hexagonal 2H-MoTe2 (P63/mmc) with Te sites 1% occupied by S (2.6×10²⁰ dopants/cm³) (layered bulk crystal, periodic neutral dopants, pristine r2SCAN+rVV10 cell, no SOC) was studied in r2SCAN on r2SCAN+rVV10 geometries (remark: not checked against measurements), where its zone-folding-corrected conduction-band group velocity relative to the undoped band's, at the Fermi level that one electron per dopant would give equals 0.98, its spectral weight of the unfolded conduction band at the level corresponding to one electron per dopant equals 99 %, its site-projected CB weight on S (at the filling level for 1 electron/dopant) equals 0.1 % and its CB weight on replaced host atom (undoped, at EF for n = N_dopant) equals 0.2 %.

Within DFT (r2SCAN), Ti-doped ZnO (P63mc, 6.25% of Zn sites substituted, 2.6×10²¹ cm⁻³) (periodic neutral doping, host r2SCAN lattice, single mirror plane at the site, without spin-orbit coupling) (remark: not checked against measurements; another form is close in energy, and other methods may prefer it) is found to have a zone-folding-corrected Fermi velocity ratio vF(doped)/vF(undoped band) of 0.94, an unfolded spectral weight at the Fermi wave vector kF of 88 %, a site-projected band weight on Ti (Fermi surface) of 8.9 % and a replaced-atom character of the undoped band at the Fermi surface of 2.6 %.

Within HSE06 on r2SCAN geometries, silicon-doped Ga2O3 in the α (R-3c) phase (Si on 6.25% of Ga sites, 2.6×10²¹ Si atoms per cm³) (periodically repeated neutral dopants, lattice constants fixed at the undoped r2SCAN values, no SOC) (remark: not checked against measurements) is found to have a zone-folding-corrected Fermi velocity ratio vF(doped)/vF(undoped band) of 1.02, an unfolded spectral weight at the Fermi wave vector kF of 97 %, a site-projected band weight on Si (Fermi surface) of 1.4 % and a replaced-atom character of the undoped band at the Fermi surface of 3.2 %.

InAlP2 (P-4m2) with 3.12% of the P sites occupied by Te (6.8×10²⁰ cm⁻³) (long-range-ordered alloy, regularly spaced neutral dopants, constrained to the pristine r2SCAN cell, no SO coupling) was studied in HSE06 on r2SCAN geometries (remark: not checked against measurements), where its zone-folding-corrected Fermi velocity ratio vF(doped)/vF(undoped band) equals 1.04, its unfolded spectral weight at the Fermi wave vector kF equals 89 %, its site-projected band weight on Te (Fermi surface) equals 2.3 % and its replaced-atom character of the undoped band at the Fermi surface equals 1.2 %.

2H-CdS (P6₃mc) with Br substituting for 2.78% of the S, 5.5×10²⁰ cm⁻³ (neutral dopants in a periodic supercell, lattice constants fixed at the undoped r2SCAN+rVV10 values, without SOC) was studied in HSE06 on r2SCAN geometries (remark: not checked against measurements), where its zone-folding-corrected Fermi velocity ratio vF(doped)/vF(undoped band) equals 1.01, its unfolded spectral weight at the Fermi wave vector kF equals 99 %, its site-projected band weight on Br (Fermi surface) equals 1.2 % and its replaced-atom character of the undoped band at the Fermi surface equals 1.5 %.

Within LAK on r2SCAN geometries, Zn2SnO4 (P4122) with Ce on 12.5% of the Zn sites (3.1×10²¹ cm⁻³) (periodic array of neutral dopants, site beside 4 O, at the undoped r2SCAN lattice, no spin-orbit coupling) (remark: not checked against measurements; the mass is rough, as the band is strongly mixed) is found to have a zone-folding-corrected Fermi velocity ratio vF(doped)/vF(undoped band) of 0.95.

Within DFT (r2SCAN), 4H-SiC (P63mc) with Tl on 1.56% of the C sites (7.6×10²⁰ cm⁻³) (periodic array of neutral dopants, site beside 4 Si (hexagonal), at the undoped r2SCAN lattice, site symmetry 3m, no spin-orbit coupling) (remark: not checked against measurements; another form is close in energy, and other methods may prefer it) is found to have an unfolded valence-band group velocity relative to the undoped host at the one-hole-per-dopant Fermi level of 0.93, an unfolded VB spectral weight retention at the one-hole-per-dopant level of 83 %, a Tl character of the VB at the one-hole-per-dopant Fermi level of 0.4 % and a share of the band on the replaced atom before doping, valence band, at the level that one hole per dopant would reach of 1.2 %.

BAs (F-43m) with Si replacing 1.56% of the As atoms (5.7×10²⁰ cm⁻³) (periodically repeated neutral dopants, lattice constants fixed at the undoped r2SCAN values, no SOC) was studied in DFT (r2SCAN) (remark: not checked against measurements), where its zone-folding-corrected Fermi velocity ratio vF(doped)/vF(undoped band) equals 0.98, its unfolded spectral weight at the Fermi wave vector kF equals 96 %, its site-projected band weight on Si (Fermi surface) equals 2.0 % and its replaced-atom character of the undoped band at the Fermi surface equals 0.9 %.

Within LAK on r2SCAN geometries, InAs (F-43m) with Ga replacing 3.12% of the In atoms (5.6×10²⁰ cm⁻³) (neutral dopants in a periodic supercell, lattice constants fixed at the undoped r2SCAN+rVV10 values, without SOC) (remark: not checked against measurements) is found to have a zone-folding-corrected conduction-band group velocity relative to the undoped band's, at the Fermi level that one electron per dopant would give of 1, a spectral weight of the unfolded conduction band at the level corresponding to one electron per dopant of 97 %, a site-projected CB weight on Ga (at the filling level for 1 electron/dopant) of 2.3 % and a CB weight on replaced host atom (undoped, at EF for n = N_dopant) of 2.0 %.

Within TASK on r2SCAN geometries, InSb (F-43m) with Te replacing 3.12% of the Sb atoms (4.5×10²⁰ cm⁻³) (neutral dopants in a periodic supercell, lattice constants fixed at the undoped r2SCAN+rVV10 values, without SOC) (remark: not checked against measurements) is found to have a zone-folding-corrected Fermi velocity ratio vF(doped)/vF(undoped band) of 0.98, an unfolded spectral weight at the Fermi wave vector kF of 97 %, a site-projected band weight on Te (Fermi surface) of 2.8 % and a replaced-atom character of the undoped band at the Fermi surface of 1.6 %.

Within LAK on r2SCAN geometries, InSb (F-43m) with Hg replacing 3.12% of the In atoms (4.5×10²⁰ cm⁻³) (neutral dopants in a periodic supercell, lattice constants fixed at the undoped r2SCAN+rVV10 values, without SOC) (remark: not checked against measurements) is found to have a zone-folding-corrected Fermi velocity ratio vF(doped)/vF(undoped band) of 1.01, an unfolded spectral weight at the Fermi wave vector kF of 91 %, a site-projected band weight on Hg (Fermi surface) of 2.6 % and a replaced-atom character of the undoped band at the Fermi surface of 0.7 %.

P-4m2 GaAlAs2 with 3.4×10²⁰ Si atoms/cm³ occupying 3.12% of the Al positions (long-range-ordered alloy, regularly spaced neutral dopants, constrained to the pristine r2SCAN cell, no SO coupling) was studied in LAK on r2SCAN geometries (remark: not checked against measurements), where its zone-folding-corrected Fermi velocity ratio vF(doped)/vF(undoped band) equals 1, its unfolded spectral weight at the Fermi wave vector kF equals 92 %, its site-projected band weight on Si (Fermi surface) equals 2.8 % and its replaced-atom character of the undoped band at the Fermi surface equals 0.4 %.